First-principles data

Y3Sc (P-6m2) was studied in r2SCAN meta-GGA, where its wavelength (dip in reflectance) equals 670 nm and its reflectance (dip in reflectance) equals 52 %.
orthorhombic Al4La3Si4 (Immm, no. 71) was studied in r2SCAN meta-GGA, where its wavelength (dip in reflectance) equals 420 nm and its reflectance (dip in reflectance) equals 47 %.
Within r2SCAN meta-GGA, CaMg2In4 (I4/mmm) is found to have a wavelength (dip in reflectance) of 670 nm and a reflectance (dip in reflectance) of 68 %.
cubic MgRu2Si (Fm-3m, no. 225) was studied in r2SCAN meta-GGA, where its wavelength (dip in reflectance) equals 570 nm and its reflectance (dip in reflectance) equals 24 %.
Within r2SCAN meta-GGA, SrMg4Pd (Pmma) is found to have a wavelength (dip in reflectance) of 630 nm and a reflectance (dip in reflectance) of 66 %.
La2MgPd4Zn3 (P-4m2) was studied in r2SCAN meta-GGA, where its wavelength (dip in reflectance) equals 400 nm and its reflectance (dip in reflectance) equals 42 %.
Within r2SCAN meta-GGA, PaPdCu4 (F-43m) is found to have a wavelength (dip in reflectance) of 580 nm and a reflectance (dip in reflectance) of 46 %.
inverse perovskite NNd3Pb was studied in r2SCAN+rVV10, where its wavelength (dip in reflectance) equals 480 nm and its reflectance (dip in reflectance) equals 40 %.
Within r2SCAN meta-GGA, hexagonal Bi2MgSc6 (P-62m, no. 189) is found to have a wavelength (dip in reflectance) of 520 nm and a reflectance (dip in reflectance) of 38 %.
Within r2SCAN meta-GGA, monoclinic Cu2Pd3Ti2 (C2/m, no. 12) is found to have a wavelength (dip in reflectance) of 460 nm and a reflectance (dip in reflectance) of 52 %.
Within r2SCAN meta-GGA, tetragonal Fe5IrPt2 (I4/mmm, no. 139) is found to have a wavelength (dip in reflectance) of 440 nm and a reflectance (dip in reflectance) of 52 %.
cubic AuCuInPd (F-43m, no. 216) was studied in r2SCAN meta-GGA, where its wavelength (dip in reflectance) equals 420 nm and its reflectance (dip in reflectance) equals 26 %.